Computed values

compound, symmetry, system, method, thermoelectric power (TEP) at 600 K with doping of 1e+18 per cubic centimetre [μV K⁻¹], thermoelectric power (TEP) at 600 K with doping of 1e+19 per cubic centimetre [μV K⁻¹], thermoelectric power (TEP) at 600 K with doping of 1e+20 per cubic centimetre [μV K⁻¹], thermoelectric power (TEP) at 600 K with doping of 1e+21 per cubic centimetre [μV K⁻¹]
Mg(IO3)2 (magnesium iodate), P21, electron transport, HSE06 + spin-orbit coupling, -710, -512, -314, -127
ThSe2, Pnma, holes, HSE06 + spin-orbit coupling, 564, 371, 207, 83